Computed values

Calculations on a Hᵢ-Va_Zr pair in baddeleyite (ZrO₂) (charge -3, C1 symmetry, atom: the defect's H, with 1 O as neighbours) with r2SCAN (remark: the structure may be metastable in r2SCAN) yield a largest eigenvalue of the on-site force-constant matrix (all other atoms held fixed) of 39.2 eV/Å², an on-site force constant along the intermediate principal axis (all other atoms fixed) of 3.25 eV/Å², an on-site force constant along the softest direction (all other atoms fixed) of 1.67 eV/Å² and a harmonic ZPE(H) − ZPE(D) of 86 meV.